At the r2SCAN+U and HSE06 level, MgCoO3 [P-1] shows an electronic permittivity of 5.97, an ionic permittivity of 5.65, a refractive index of 2.44, a birefringence of 0.497, a reflectance below the gap of 0.176 and an electronic polarisability of 6.98 Å³ per formula unit.

At the HSE06 level, Hg3AsS4Cl [P63mc, no. 186] shows an electronic permittivity of 6.05, a refractive index of 2.46, a birefringence of 0.516, a reflectance below the gap of 0.178 and an electronic polarisability of 33.9 Å³ per formula unit.

According to r²SCAN, Mg2GaSbN4 [Pmn21, no. 31] has an electronic permittivity of 5.14, an ionic permittivity of 3.97, a refractive index of 2.27, a birefringence of 0.136, a reflectance below the gap of 0.151 and an electronic polarisability of 14.2 Å³ per formula unit.

At the HSE06 level, CaGeO3 perovskite [Pnma] shows an electronic permittivity of 3.86, a refractive index of 1.97, a birefringence of 0.006, a reflectance below the gap of 0.106 and an electronic polarisability of 6.03 Å³ per formula unit.

At the r²SCAN level, Hf7TiO16 [P1, no. 1] shows an electronic permittivity of 4.94, an ionic permittivity of 21.1, a refractive index of 2.22, a birefringence of 0.062, a reflectance below the gap of 0.144 and an electronic polarisability of 35.7 Å³ per formula unit.

At the r2SCAN and HSE06 level, BaIrSbO6 [P312] shows an electronic permittivity of 4.16, an ionic permittivity of 6.87, a refractive index of 2.04, a birefringence of 0.353, a reflectance below the gap of 0.117 and an electronic polarisability of 17.2 Å³ per formula unit.

According to r²SCAN, Li3Y(BO3)2 [P21/c, no. 14] has an electronic permittivity of 2.79, an ionic permittivity of 4.77, a refractive index of 1.67, a birefringence of 0.065, a reflectance below the gap of 0.063 and an electronic polarisability of 10.9 Å³ per formula unit.

According to HSE06, La2Pt2O7 [Fd-3m, no. 227] has an electronic permittivity of 6.01, a refractive index of 2.45, a birefringence of 0.000, a reflectance below the gap of 0.177 and an electronic polarisability of 21.9 Å³ per formula unit.

At the HSE06 level, CuCdAlTe3 [Cm, no. 8] shows an electronic permittivity of 7.69, a refractive index of 2.77, a birefringence of 0.057, a reflectance below the gap of 0.221 and an electronic polarisability of 29.0 Å³ per formula unit.

According to r²SCAN, titanite-type CaGe2O5 [C2/c, no. 15] has an electronic permittivity of 3.54, an ionic permittivity of 7.78, a refractive index of 1.88, a birefringence of 0.057, a reflectance below the gap of 0.093 and an electronic polarisability of 9.97 Å³ per formula unit.

At the r2SCAN+U and HSE06 level, Ni3FeSe4 [P-43m, no. 215] shows an electronic permittivity of 8.61, an ionic permittivity of 1.05, a refractive index of 2.93, a birefringence of 0.300, a reflectance below the gap of 0.242 and an electronic polarisability of 30.3 Å³ per formula unit.

At the HSE06 level, ZnIn2Te4 [P-42m, no. 111] shows an electronic permittivity of 8.35, a refractive index of 2.89, a birefringence of 0.009, a reflectance below the gap of 0.236 and an electronic polarisability of 39.7 Å³ per formula unit.

According to r2SCAN and HSE06, MgCr2Se4 [Fd-3m] has an electronic permittivity of 7.82, an ionic permittivity of 2.56, a refractive index of 2.80, a birefringence of 0.000, a reflectance below the gap of 0.224 and an electronic polarisability of 25.5 Å³ per formula unit.

At the r²SCAN level, Ca2PO3N [Pnma, no. 62] (remark: has imaginary modes) shows an electronic permittivity of 3.39, a refractive index of 1.84, a birefringence of 0.047, a reflectance below the gap of 0.088, an electronic polarisability of 9.14 Å³ per formula unit and a highest polar longitudinal frequency of 1166 cm-1.

At the r2SCAN+U and HSE06 level, Y2NiMnO6 [P21/c] shows an electronic permittivity of 5.29, an ionic permittivity of 11.4, a refractive index of 2.30, a birefringence of 0.055, a reflectance below the gap of 0.155 and an electronic polarisability of 15.2 Å³ per formula unit.

At the HSE06 level, SnGeSe4 [P-42c, no. 112] shows an electronic permittivity of 6.78, a refractive index of 2.60, a birefringence of 0.050, a reflectance below the gap of 0.198 and an electronic polarisability of 26.9 Å³ per formula unit.

According to HSE06, SrAg2SnS4 [I222] has an electronic permittivity of 5.80, a refractive index of 2.41, a birefringence of 0.244, a reflectance below the gap of 0.171 and an electronic polarisability of 28.2 Å³ per formula unit.

According to HSE06, ZnNi9O10 [P-1, no. 2] has an electronic permittivity of 5.01, a refractive index of 2.24, a birefringence of 0.005, a reflectance below the gap of 0.146 and an electronic polarisability of 25.2 Å³ per formula unit.

At the HSE06 level, MgTiN2 [I41/amd, no. 141] shows an electronic permittivity of 9.47, a refractive index of 3.08, a birefringence of 0.154, a reflectance below the gap of 0.259 and an electronic polarisability of 6.83 Å³ per formula unit.

According to r²SCAN, Ca2Mg2GeSi [P4mm, no. 99] has an electronic permittivity of 15.5, an ionic permittivity of 12.2, a refractive index of 3.93, a birefringence of 0.420, a reflectance below the gap of 0.354 and an electronic polarisability of 27.8 Å³ per formula unit.

According to HSE06, TlSc(SO4)2 [P-3m1, no. 164] has an electronic permittivity of 2.65, a refractive index of 1.63, a birefringence of 0.013, a reflectance below the gap of 0.057 and an electronic polarisability of 16.2 Å³ per formula unit.

At the r2SCAN and r2SCAN+rVV10 level, Ge4Se9 [Pca21, no. 29] shows an electronic permittivity of 6.10, an ionic permittivity of 2.01, a refractive index of 2.47, a birefringence of 0.468, a reflectance below the gap of 0.179 and an electronic polarisability of 57.0 Å³ per formula unit.

According to r2SCAN and HSE06, AgBiCuF6 [C2/c, no. 15] (remark: has imaginary modes) has an electronic permittivity of 2.69, a refractive index of 1.64, a birefringence of 0.124, a reflectance below the gap of 0.059, an electronic polarisability of 11.7 Å³ per formula unit and a highest polar longitudinal frequency of 528 cm-1.

In the lab, MgF2 (P42/mnm) shows a refractive index of 1.38 (approximate) and a size of the birefringence of 0.012 (single crystal, at 589.3 nm). In the lab, MgF2 (rutile, P42/mnm) shows an electronic permittivity of 1.9. According to r²SCAN, alpha-PbO2-type MgF2 has an electronic permittivity of 1.97, an ionic permittivity of 3.44, a refractive index of 1.40, a birefringence of 0.009, a reflectance below the gap of 0.028 and an electronic polarisability of 1.87 Å³ per formula unit.

According to HSE06, LiMnAs [P4/nmm] has an electronic permittivity of 7.81, a refractive index of 2.79, a birefringence of 0.228, a reflectance below the gap of 0.224 and an electronic polarisability of 9.03 Å³ per formula unit.

At the r2SCAN and r2SCAN+rVV10 level, Ba2Sr2As2O [I4/mmm] shows an electronic permittivity of 7.21, an ionic permittivity of 19.0, a refractive index of 2.69, a birefringence of 0.184, a reflectance below the gap of 0.209 and an electronic polarisability of 33.0 Å³ per formula unit.

According to r2SCAN and PBEsol+U, Ba3Cr2S6 [R-3c, no. 167] has an electronic permittivity of 7.56, an ionic permittivity of 8.43, a refractive index of 2.75, a birefringence of 0.387, a reflectance below the gap of 0.218 and an electronic polarisability of 43.0 Å³ per formula unit.

At the r2SCAN+U and HSE06 level, FeSc2TiO6 [P1, no. 1] shows an electronic permittivity of 4.65, an ionic permittivity of 16.4, a refractive index of 2.16, a birefringence of 0.053, a reflectance below the gap of 0.134 and an electronic polarisability of 14.6 Å³ per formula unit.

According to HSE06, Ba2(BO3)Br [P-3m1, no. 164] has an electronic permittivity of 2.99, a refractive index of 1.73, a birefringence of 0.037, a reflectance below the gap of 0.071 and an electronic polarisability of 14.0 Å³ per formula unit.

At the r2SCAN and r2SCAN+rVV10 level, MgGe2Te3 [Immm, no. 71] (remark: has imaginary modes) shows an electronic permittivity of 35.3, a refractive index of 5.94, a birefringence of 2.137, a reflectance below the gap of 0.507, an electronic polarisability of 34.6 Å³ per formula unit and a highest polar longitudinal frequency of 214 cm-1.

At the HSE06 level, Ca2VO4 [Pbam, no. 55] shows an electronic permittivity of 4.16, a refractive index of 2.04, a birefringence of 0.165, a reflectance below the gap of 0.117 and an electronic polarisability of 10.2 Å³ per formula unit.

At the HSE06 level, K2Nd2IrO7 [R-3c, no. 167] shows an electronic permittivity of 4.49, a refractive index of 2.12, a birefringence of 0.143, a reflectance below the gap of 0.129 and an electronic polarisability of 22.7 Å³ per formula unit.